rev-vdW-DF2//r2SCAN+rVV10 gives the reaction [C6H4N3]* + Mo(CO)6 → [C6H4N3]Mo(CO)5* + CO at a full inhibitor layer of benzotriazole (bound by benzotriazole + NH2* → C6H4N3* + NH3; 3.4 per nm²), less one molecule per cell, on amorphous Si3N4 surface with 4.3 NH2 nm⁻² and 4.3 NH nm⁻² (1.16 nm² supercell) (remark: not checked against measurements; an unconfirmed saddle; its edge-sharing tetrahedra may be unusually reactive; one patch of a glass that a learned potential made; the slab has a lower form) an ETS − E(separated reactants) of 0.86 eV and an activation barrier from the adsorbed state of 1.40 eV.
r2SCAN+rVV10 gives EtSH adsorbed on W(110), with half a layer of O in threefold hollows (2×1) (coverage 0.88 per nm², reacted: split into C2H5S (on W) and H (on W), 1 S-H bond opened) (remark: not checked against measurements; other products may be lower) a ΔE_ads, reactive, from the gas phase (exothermic < 0) of -2.60 eV.